Calculated properties

B2NaO6P in P4_3 by r2SCAN → energy of formation -2.4 eV/atom
Cr3C2 (chrome carbide) in Cmcm by PBEsol → energy of formation -0.2 eV/atom; vs measured: Cr3C2 (orthorhombic, Pnma): formation enthalpy -87.8 kJ/mol (298 K)